DFT (r2SCAN) run on cubic CuPtZr6 (Pm-3, no. 200) finished: calculated E_gap = 0.00 eV
DFT (PBEsol) run on cubic AuNb3 (Pm-3n, no. 223), -1.5% biaxial strain in the (111) plane finished: lowest zone-centre optic mode frequency (negative when imaginary) = 83.39 cm⁻¹
DFT (r2SCAN) run on tetragonal IrMo2Si3 (P4/mmm, no. 123), +1% biaxial strain in the (110) plane finished: DOS near EF (about ±0.2 eV) = 0.599 states/eV per atom, strain energy Es = 2.758 meV/atom, direction-averaged in-plane stress σip (positive for tension) = 3.139 GPa
MACE-MPA-0 (machine-learned potential) run on rhombohedral Zn2CdMgO4 (R3m, no. 160) (remark: without LO-TO splitting) finished: highest phonon wavenumber at q = 0 (without LO–TO splitting) = 551 cm⁻¹
DFT (r2SCAN) run on hexagonal Al3NiSc3Si2 (P-62m, no. 189) finished: bulk resistivity at room temperature = 29.4 micro-ohm cm
r2SCAN+D4 run on rhombohedral Ga4PAs2Sb (R3m, no. 160) finished: cell volume per atom = 23.3 Å3/atom
DFT (r2SCAN) run on monoclinic Ge5C (P21, no. 4), +4.5% uniaxial strain along [010] finished: lattice parameter along the a axis = 5.571 Å, lattice parameter b = 6.402 Å, unit-cell edge length c = 5.846 Å, density = 5.977 g/cm³, mean nearest-neighbour distance = 2.192 Å, shortest center-to-vertex distance in the C coordination polyhedron = 2.041 Å
DFT (PBEsol) run on trigonal Al8YLa3 (P3m1, no. 156) finished: ΔHf = -0.49 eV/atom
DFT-LDA run on Mg4Cu3AgSb4 (P-43m) finished: DOS near EF (about ±0.4 eV) = 0.126 states/eV per atom, MgAgSb–MgCuSb mixing energy (F-43m endmembers as reference) = 5.363 meV/atom
DFT (PBEsol) run on tetragonal AlScN2 (P4/mmm, no. 123), at 8 GPa finished: cell volume per atom = 9.6 Å3/atom
PET-MAD-S 1.6+D3(BJ) (machine-learned potential) run on Au2BrI (P-421m), +1% uniaxial strain along [110], other dimensions held (remark: without LO-TO splitting) finished: highest phonon wavenumber at q = 0 (without LO–TO splitting) = 228 cm⁻¹
hybrid DFT (HSE06) run on CaYIr2 (P4/mmm) finished: cell volume per atom = 19.6 Å3/atom
DFT (r2SCAN) run on hexagonal Zn5Ga (P-6m2, no. 187) finished: cell volume per atom = 15.0 Å3/atom
DFT (PBEsol) run on PbCd3Te4 (Cm) finished: hole eff. mass (directional harmonic avg.) = 0.540 m0, arithmetic mean of the Voigt and Reuss shear moduli = 7.88 GPa, VRH Young's modulus = 21.70 GPa, Poisson's ratio (Hill) = 0.377, polycrystalline longitudinal sound velocity = 2.496 km/s
MACE-MPA-0+D3(BJ) (machine-learned potential) run on Cd3Hg2Se5 (I-4m2), -1% uniaxial strain along [100] (remark: without LO-TO splitting) finished: highest phonon wavenumber at q = 0 (without LO–TO splitting) = 189 cm⁻¹
hybrid DFT (HSE06) run on monoclinic AuGeAs2 (C2/m, no. 12) finished: lowest zone-centre optic mode frequency (negative when imaginary) = -38.51 cm⁻¹